First-principles data

crystal, symmetry, case, functional, remark, result
molybdenum diboride, No. 194, -, PBEsol, doubtful, density of states within about 0.4 eV of the Fermi level 0.286 states/eV per atom
L21 SnCo2Ti, -, "Zn(Sn) defect, 1 in 8", PBEsol, -, density of states within about 0.4 eV of the Fermi level 0.574 states/eV per atom; spin polarisation near the Fermi level 12.26 %; net spin moment of the cell 13.96 μB; largest spin moment on one atom 0.943 μB
Ni2GeSi, No. 26, -, optB86b-vdW, -, density of states within about 0.4 eV of the Fermi level 0.310 states/eV per atom
Mo2WTa2, No. 107, "Pb(Ta) defect (next to 4 Mo and 4 W), 10% Pb", PBEsol, -, density of states within about 0.4 eV of the Fermi level 0.608 states/eV per atom
Ag, Fm-3m, -, LDA, doubtful, density of states within about 0.4 eV of the Fermi level 0.255 states/eV per atom
MoTiSe4, No. 187, "Nb(Ti) defect, 25% Nb", LDA, -, density of states within about 0.4 eV of the Fermi level 0.373 states/eV per atom
γ-zirconium monohydride, No. 131, "neutral H(i) defect, 32-atom cell", r2SCAN, -, density of states within about 0.4 eV of the Fermi level 0.476 states/eV per atom
Ti5Ge3, No. 193, "vanadium substitutional on Ti (8-fold site), 10% V", PBEsol, -, density of states within about 0.4 eV of the Fermi level 0.718 states/eV per atom
MoHfN2, No. 156, "neutral V(N) defect, 36-atom cell", r2SCAN, -, density of states within about 0.4 eV of the Fermi level 0.419 states/eV per atom
Nb3TaAsP3, No. 25, "neutral V(Nb) defect (next to 4 As and 2 P), 32-atom cell", PBEsol, -, density of states within about 0.4 eV of the Fermi level 0.403 states/eV per atom
Cd3Pd, No. 221, -, WC, -, density of states within about 0.4 eV of the Fermi level 0.321 states/eV per atom
WC-type niobium(III) nitride, No. 187, "neutral N(i) defect, under -0.5% of biaxial strain in the (0001) plane, 36-atom cell", r2SCAN, -, density of states within about 0.4 eV of the Fermi level 0.132 states/eV per atom